DFT results

Formula  Symmetry  System  Theory  Remark  Silicon donor binding energy [eV]  Trap depth of the deepest defect level, relative to the nearest band edge [eV]
gallium(III) telluride  I-4, tetragonal  substitutional silicon impurity at the gallium site  a hydrogen-like model (on r²SCAN+rVV10's band mass)  a hydrogen-like estimate  0.01  0.01